formula	symmetry	system	functional	result
AgBiOTe	P4/nmm, tetragonal	shear strain of +1.12% between the [100] and [001] directions	GGA-PBEsol	mean distance to the nearest neighbour 2.607 Å; shortest distance from O to its first shell of neighbours 2.360 Å; longest distance from O to its first shell of neighbours 2.368 Å
InYAl2N4 (indium yttrium aluminum nitride)	P-42m, tetragonal	-	r2SCAN+rVV10	hole mass (harmonic mean over directions) 1.314 m_e